DFT results

At the PET-MAD-S 1.6 (machine-learned potential) level, PdPt3Sn8 (Pm-3m) shows a speed of sound (shear waves, polycrystal) of 1.467 km/s and a Debye temperature derived from elastic moduli of 173.8 K.

According to PET-OMat-S (machine-learned potential), Ti6CoRu7Al2 (C2) has a speed of sound (shear waves, polycrystal) of 3.549 km/s and a Debye temperature derived from elastic moduli of 486.4 K.

At the PET-OMat-S (machine-learned potential) level, FeCoPt4Ni6 (Immm) shows a speed of sound (shear waves, polycrystal) of 2.548 km/s and a Debye temperature derived from elastic moduli of 363.0 K.

According to PET-OMAD-S (machine-learned potential), Hg2Al3GaSe4Te4 (C2) has a speed of sound (shear waves, polycrystal) of 1.796 km/s and a Debye temperature derived from elastic moduli of 194.6 K.